DFT results

r2SCAN meta-GGA run on Sn4Ni4Ca3 (I-43m) finished: largest local moment = 0.29 Bohr magnetons, Js = 0.07 T, Fermi-level spin polarization magnitude = 22 %, ferromagnetic stabilization energy relative to the lowest competing magnetic order = 4 meV per magnetic atom
r2SCANh run on η-Co3Mo3N finished: largest local moment = 2.14 Bohr magnetons, Js = 0.91 T, ferromagnetic stabilization energy relative to the lowest competing magnetic order = 95 meV per magnetic atom
r2SCAN+rVV10 run on WHg7Ag8Sb8Se16 (P1) finished: largest local moment = 1.03 Bohr magnetons, Js = 0.00 T, Fermi-level spin polarization magnitude = 0.00 %, ferromagnetic stabilization energy relative to the lowest competing magnetic order = -6 meV per magnetic atom
r2SCAN meta-GGA run on Cr2ThSi2C (P4/mmm) (remark: the magnetic order is undecided) finished: largest local moment = 1.40 Bohr magnetons, Js = 0.00 T, Fermi-level spin polarization magnitude = 0.00 %, ferromagnetic stabilization energy relative to the lowest competing magnetic order = -1 meV per magnetic atom
r2SCAN meta-GGA run on CrSi (P213) (remark: the magnetic order is undecided) finished: largest local moment = 2.04 Bohr magnetons, Js = 0.28 T, Fermi-level spin polarization magnitude = 6 %, ferromagnetic stabilization energy relative to the lowest competing magnetic order = -21 meV per magnetic atom
r2SCAN+rVV10 run on N8O16MoAs7F48 (P-1) (remark: the magnetic order is undecided) finished: largest local moment = 0.48 Bohr magnetons, Js = 0.01 T, ferromagnetic stabilization energy relative to the lowest competing magnetic order = 0.0 meV per magnetic atom
r2SCAN meta-GGA run on Cu3Ni4GeV16O48 (C2) (remark: the magnetic order is undecided) finished: largest local moment = 1.61 Bohr magnetons, Js = 0.09 T, Fermi-level spin polarization magnitude = 1 %, ferromagnetic stabilization energy relative to the lowest competing magnetic order = -1 meV per magnetic atom
r2SCAN meta-GGA run on NiMn2 (Immm) finished: largest local moment = 3.72 Bohr magnetons, Js = 0.00 T, Fermi-level spin polarization magnitude = 0.00 %, ferromagnetic stabilization energy relative to the lowest competing magnetic order = -138 meV per magnetic atom
r2SCAN meta-GGA run on Nb2Te (P4/nmm) (remark: the magnetic order is undecided) finished: largest local moment = 0.06 Bohr magnetons, Js = 0.01 T, Fermi-level spin polarization magnitude = 13 %, ferromagnetic stabilization energy relative to the lowest competing magnetic order = 0.0 meV per magnetic atom
r2SCAN meta-GGA run on V5Te4 (C2/m) finished: largest local moment = 2.29 Bohr magnetons, Js = 0.17 T, Fermi-level spin polarization magnitude = 44 %
r2SCAN+U run on Cr8NiCu7O32 (P-1) (remark: the magnetic order is undecided) finished: largest local moment = 1.69 Bohr magnetons, Js = 0.06 T, ferromagnetic stabilization energy relative to the lowest competing magnetic order = -1 meV per magnetic atom
r2SCAN+U run on Ti11MgO20 (Cm) finished: largest local moment = 0.66 Bohr magnetons, Js = 0.00 T, ferromagnetic stabilization energy relative to the lowest competing magnetic order = -2 meV per magnetic atom
r2SCAN meta-GGA run on GaCo4Fe7 (P4/mmm) finished: largest local moment = 2.99 Bohr magnetons, Js = 2.14 T, Fermi-level spin polarization magnitude = 19 %, ferromagnetic stabilization energy relative to the lowest competing magnetic order = 147 meV per magnetic atom
r2SCAN meta-GGA run on Co4Fe (I4/m) finished: largest local moment = 2.91 Bohr magnetons, Js = 2.12 T, Fermi-level spin polarization magnitude = 62 %, ferromagnetic stabilization energy relative to the lowest competing magnetic order = 210 meV per magnetic atom [expt.: Fe0.2Co0.8 (alloy): saturation moment per atom = 1.95 μB]
r2SCAN meta-GGA run on CuRe8Ce8Ca7H48 (R3m) (remark: the magnetic order is undecided) finished: largest local moment = 0.88 Bohr magnetons, Js = 0.10 T, ferromagnetic stabilization energy relative to the lowest competing magnetic order = 1 meV per magnetic atom
r2SCAN meta-GGA run on MnCrSb2 (P-3m1) finished: largest local moment = 3.95 Bohr magnetons, Js = 0.95 T, Fermi-level spin polarization magnitude = 64 %, ferromagnetic stabilization energy relative to the lowest competing magnetic order = 53 meV per magnetic atom
r2SCAN+rVV10 run on RuFeEr (Imma) (remark: 4f moments left out) finished: largest local moment = 2.78 Bohr magnetons, Js = 0.63 T, Fermi-level spin polarization magnitude = 6 %, ferromagnetic stabilization energy relative to the lowest competing magnetic order = 14 meV per magnetic atom
r2SCAN meta-GGA run on RuMgLaSrO6 (Pc) finished: largest local moment = 1.54 Bohr magnetons, Js = 0.00 T, ferromagnetic stabilization energy relative to the lowest competing magnetic order = -30 meV per magnetic atom
r2SCAN+rVV10 run on Sn8Zn3Cd4NiSb16 (I-4) finished: largest local moment = 0.45 Bohr magnetons, Js = 0.00 T, Fermi-level spin polarization magnitude = 0.00 %, ferromagnetic stabilization energy relative to the lowest competing magnetic order = -7 meV per magnetic atom
r2SCAN meta-GGA run on Mg2Mn2Ta2O9 (P-3c1) finished: largest local moment = 4.03 Bohr magnetons, ferromagnetic stabilization energy relative to the lowest competing magnetic order = -62 meV per magnetic atom
r2SCAN+U+rVV10 run on CrSe2 (P-3m1) finished: largest local moment = 2.83 Bohr magnetons, Js = 0.46 T, Fermi-level spin polarization magnitude = 37 %, ferromagnetic stabilization energy relative to the lowest competing magnetic order = 16 meV per magnetic atom
r2SCAN meta-GGA run on AlCo3Fe2 (P-3m1) finished: largest local moment = 3.00 Bohr magnetons, Js = 1.71 T, Fermi-level spin polarization magnitude = 100 %, ferromagnetic stabilization energy relative to the lowest competing magnetic order = 141 meV per magnetic atom
GGA-PBEsol run on CoCeGe (P4/nmm) finished: largest local moment = 0.62 Bohr magnetons, Js = 0.26 T, Fermi-level spin polarization magnitude = 89 %, ferromagnetic stabilization energy relative to the lowest competing magnetic order = 5 meV per magnetic atom
r2SCAN+U run on KFeMo2O8 (C2/c) finished: largest local moment = 4.04 Bohr magnetons, Js = 0.00 T, ferromagnetic stabilization energy relative to the lowest competing magnetic order = -1 meV per magnetic atom
r2SCAN meta-GGA run on Pd2PuSi2 (I4/mmm) finished: largest local moment = 4.90 Bohr magnetons, Js = 0.00 T, Fermi-level spin polarization magnitude = 0.00 %, ferromagnetic stabilization energy relative to the lowest competing magnetic order = -30 meV per magnetic atom
r2SCAN+U+rVV10 run on Ti4VO8 (P1) finished: largest local moment = 1.85 Bohr magnetons, Js = 0.00 T, ferromagnetic stabilization energy relative to the lowest competing magnetic order = -16 meV per magnetic atom
r2SCAN+U run on V2FeO6 (C2/c) finished: largest local moment = 3.44 Bohr magnetons, Js = 0.00 T, ferromagnetic stabilization energy relative to the lowest competing magnetic order = -1 meV per magnetic atom
r2SCAN meta-GGA run on Li5Mn6O12 (P1) finished: largest local moment = 3.20 Bohr magnetons, Js = 0.00 T, ferromagnetic stabilization energy relative to the lowest competing magnetic order = -71 meV per magnetic atom
r2SCAN meta-GGA run on Zn3Ni13 (Amm2) finished: largest local moment = 0.78 Bohr magnetons, Js = 0.48 T, Fermi-level spin polarization magnitude = 67 %, ferromagnetic stabilization energy relative to the lowest competing magnetic order = 49 meV per magnetic atom
r2SCAN meta-GGA run on Ni3Ta2Ge (P6_3/mmc) finished: largest local moment = 0.59 Bohr magnetons, Js = 0.44 T, Fermi-level spin polarization magnitude = 3 %, ferromagnetic stabilization energy relative to the lowest competing magnetic order = 20 meV per magnetic atom
r2SCAN+rVV10 run on CrO5P (P4/n) finished: largest local moment = 0.79 Bohr magnetons, Js = 0.15 T, ferromagnetic stabilization energy relative to the lowest competing magnetic order = 1 meV per magnetic atom
r2SCAN+rVV10 run on VIrSb4C6O6F26 (P1) (remark: the magnetic order is undecided) finished: largest local moment = 1.27 Bohr magnetons, Js = 0.04 T, ferromagnetic stabilization energy relative to the lowest competing magnetic order = 0.0 meV per magnetic atom